crystal  symmetry  theory  remark  ratio of bulk modulus to shear modulus  longitudinal acoustic velocity [km/s]  v_t [km/s]  average speed of sound [km/s]  Debye temperature (Θ_D) [K]  minimum lattice contribution to the thermal conductivity [W/m·K]
Ga1 Sb1 Ti4  P4/mcc, No. 124  r2SCAN  metallic, and in good metals electrons carry most of the heat  1.61  5.84  3.40  3.77  429  1.0